At the harmonic transition-state theory on rev-vdW-DF2 level, the reaction MoCp(CO)2(NO)* → MoCp(CO)(NO)* + CO* on Mo(110) precovered with 9.1 NH per nm² (slab area 1.75 × 10⁻¹⁴ cm² per cell) (remark: this method missed its lab check on clean surfaces' barriers; the layer has a lower arrangement that the search missed; the barrier may be too high, as the path starts above the reactants' lowest state; may be too fast, as any rise to the separated fragments isn't counted) shows a 200 °C forward rate constant, log10(k/s⁻¹) of -0.5, a 300 °C forward rate constant, log10(k/s⁻¹) of 2.0, a 400 °C forward rate constant, log10(k/s⁻¹) of 3.7 and a log10 of the reactive uptake coefficient at 300 °C, excluding site blocking by the layer of 0.0. At the harmonic transition-state theory on rev-vdW-DF2 level, the reaction Ir(cod)(Cp)* → Ir(cod)* + (Cp)* on Ir(211) (cod: 1,5-cyclooctadiene) (remark: this method missed its lab check on barriers; an adsorbate's ring lies on the surface, and has nearly left its metal; the path may rise further; only an estimate, as no saddle converged) shows a 200 °C forward rate constant, log10(k/s⁻¹) of -1.7, a 300 °C forward rate constant, log10(k/s⁻¹) of 0.8 and a 400 °C forward rate constant, log10(k/s⁻¹) of 2.5. At the harmonic transition-state theory on r²SCAN+rVV10//rev-vdW-DF2 level, CN_ad → Cad + N_ad on the (100) surface of Rh (remark: the same calculation in rev-vdW-DF2 missed its lab check on barriers) shows a 200 °C forward rate constant, log10(k/s⁻¹) of -5.3, a 300 °C forward rate constant, log10(k/s⁻¹) of -2.1, a 400 °C forward rate constant, log10(k/s⁻¹) of 0.1 and a log10 kb (s⁻¹ per site, unit coverages) at 300 °C of -7.8. At the harmonic transition-state theory on RPBE//rev-vdW-DF2 level, *N2O → *NO + *N on CH2CHCH2*-precovered Ru(0001), 2.9 CH2CHCH2* nm⁻² (slab area 1.02 × 10⁻¹⁴ cm² per cell) shows a 200 °C forward rate constant, log10(k/s⁻¹) of 12.1, a 300 °C forward rate constant, log10(k/s⁻¹) of 12.2, a 400 °C forward rate constant, log10(k/s⁻¹) of 12.3, a log10 kb (s⁻¹ per site, unit coverages) at 300 °C of -5.0 and a log10 of the reactive uptake coefficient at 300 °C, excluding site blocking by the layer of -2.3.